First-principles data

Crystal	Space group	Functional	Remark	Result
TaW$_{3}$S$_{4}$Se$_{4}$	P3m1	DFT (LDA)	doubtful	density of states within about 0.4 eV of the Fermi energy 0.197 states/eV per atom
ordered In$_{0.8}$Al$_{0.2}$Sb	R3m	MACE-MPA-0 (machine-learned potential)	-	volume 34.8 Å3/atom
TaW2Co2	I4/mmm	DFT-PBE	-	theoretical density 15.46 g/cc; average nearest-neighbor distance 2.586 Å; cell parameter a 3.143 Å; cell parameter along the c axis 14.49 Å; mean bond length between the Co site and its 8 nearest neighbours 2.572 Å
NbWMo2Si8	I-4m2	DFT-PBEsol	-	formation energy per atom -0.55 eV/atom